Computed values

| Formula | Space group | Case | Method | Result |
|---|---|---|---|---|
| orthorhombic Ga₂AuMgLa | Imm2, No. 44 | 197Au Mössbauer resonance | DFT-r2SCAN | Au quadrupole splitting 1.52 mm/s; EFG tensor eigenvalue Vzz for Au 14.3 ×10²¹ V/m²; η of the EFG at Au 0.07 |
| tetragonal Sn₃ZnNi₁₂ | P4/mmm, No. 123 | - | r²SCAN with spin–orbit coupling | magnetocrystalline anisotropy energy per unit volume -0.0004 MJ/m³; MAE -0.0001 meV per magnetic atom |
| orthorhombic RhPdAgO₄ | Imma, No. 74 | - | HSE06 with spin–orbit coupling | intrinsic Seebeck coefficient at 600 K with DOS scattering -976 uV/K; intrinsic Seebeck coefficient at 900 K with DOS scattering -639 uV/K |
| NbNi9Cu2 | P4/mmm | - | r²SCAN with spin–orbit coupling | magnetocrystalline anisotropy energy per unit volume 0.29 MJ/m³; MAE 0.061 meV per magnetic atom; anisotropy field 2.5 T |
| IrSb3 | Im-3 | at 600 K | DFT-r2SCAN | upper cut-off frequency enclosing 50% of the integrated spectral thermal conductivity κ(ω) for 100 nm grains 58 1/cm; upper cut-off frequency enclosing 90% of the integrated spectral thermal conductivity κ(ω) for 100 nm grains 133 1/cm |
| L21 AlVMn₂ | - | - | r²SCAN0 | formation energy -0.43 eV per atom |
| orthorhombic AlCaSr | Pnma, No. 62 | - | DFT-r2SCAN | paramagnetic Curie temperature θp 33 K |
| Cu2HgSnTe3Se | Cm | - | r²SCAN+rVV10 | root-mean-square displacement of copper atoms along a at 298 K 0.137 angstrom; b-axis RMS displacement of Cu at 298 K 0.140 angstrom; u_rms of Cu along c at 298 K 0.143 angstrom; root-mean-square displacement of mercury atoms along a at 298 K 0.166 angstrom; b-axis RMS displacement of Hg at 298 K 0.156 angstrom; u_rms of Hg along c at 298 K 0.150 angstrom |
| AuZn3 | Pmmn | - | DFT-r2SCAN | EFG tensor eigenvalue Vzz for Au -2.76 ×10²¹ V/m²; η of the EFG at Au 0.73; magnitude of CQ(Au) 36.5 MHz; position of the highest-frequency peak in the gold NQR spectrum 19.8 MHz |
| junitoite (CaZn₂Si₂O₇·H₂O) | - | temp. 300 K | DFT-r2SCAN | phononic part of the thermal conductivity for heat flow along the crystallographic a axis 3.1 W/(m K); lattice thermal conductivity κl in the b direction 4.4 W/(m K); κL along c 4.6 W/(m K) |
| cubic CuEu | Pm3̄m, No. 221 | - | r²SCAN+U | spin wave stiffness parameter Dsw 103 meV Å²; magnetic exchange stiffness (Aex) 6.7 pJ/m |
| AlInAs₂ (001) [P4̄m2] [zincblende (100)]/CaGa₄O₇ (100) [C2/c] junction | - | - | r²SCAN+rVV10 | work per unit area to separate the interface into two free surfaces 1.57 J/m^2; minimum distance across the interface d_min 1.80 angstrom; potential step due to the interface dipole -0.67 eV |